DFT results

Within HSE06+D3, Sc2SnSb2S8 (space group C2/m) is found to have a computed band gap E<sub>g</sub> of 1.37 eV. orthorhombic K<sub>2</sub>CoO<sub>3</sub> (space group Cmme, No. 67) was studied in HSE06, where its computed band gap E<sub>g</sub> equals 3.04 eV. orthorhombic La<sub>3</sub>Zn<sub>3</sub>Si<sub>2</sub> (space group Cmcm, No. 63) was studied in r²SCAN, where its computed band gap E<sub>g</sub> equals 0.00 eV. Within HSE06, tetragonal Cu<sub>3</sub>Rh<sub>2</sub>Ir<sub>6</sub>PS<sub>16</sub> (space group I-42m, No. 121) is found to have a computed band gap E<sub>g</sub> of 0.00 eV. monoclinic Sr<sub>2</sub>Y<sub>2</sub>CP<sub>2</sub> (space group C2/m, No. 12) was studied in r²SCAN, where its computed band gap E<sub>g</sub> equals 0.00 eV. hexagonal CuHfO<sub>3</sub> (space group P6<sub>3</sub>/mmc, No. 194) was studied in r²SCAN, where its computed band gap E<sub>g</sub> equals 0.00 eV. Within r2SCAN+U, hexagonal CdFe<sub>6</sub>In<sub>6</sub>SnO<sub>21</sub> (space group P6<sub>3</sub>/m, No. 176) is found to have a computed band gap E<sub>g</sub> of 1.94 eV. Within r2SCAN+rVV10, monoclinic Ge<sub>3</sub>As<sub>6</sub>S (space group P2<sub>1</sub>/m, No. 11) is found to have a computed band gap E<sub>g</sub> of 1.31 eV. Within r²SCAN, trigonal ScGe<sub>3</sub>N<sub>5</sub> (space group P3m1, No. 156) is found to have a computed band gap E<sub>g</sub> of 2.47 eV. Within HSE06, orthorhombic Al<sub>2</sub>VO<sub>4</sub> (space group Pmmn, No. 59) is found to have a computed band gap E<sub>g</sub> of 1.78 eV. monoclinic AlHfVO<sub>6</sub> (space group P2<sub>1</sub>/c, No. 14) was studied in r²SCAN, where its computed band gap E<sub>g</sub> equals 2.15 eV. monoclinic Nd<sub>2</sub>Zr<sub>3</sub>N<sub>3</sub> (space group P2<sub>1</sub>/c, No. 14) was studied in r²SCAN (remark: 4f levels left out), where its computed band gap E<sub>g</sub> equals 0.00 eV.